Mg on Hf's site next to interstitial H in HfO2 (Pca21) (charge 0, spin 1/2, about C1 symmetry) was studied in HSE06 (remark: this charge is never the stable one; the electron may be partly the host's own), where its sum of H atomic spin populations equals 0.00 electrons, its sum of Hf atomic spin populations equals -0.02 electrons, its sum of Mg atomic spin populations equals -0.01 electrons and its sum of O atomic spin populations equals 1.03 electrons.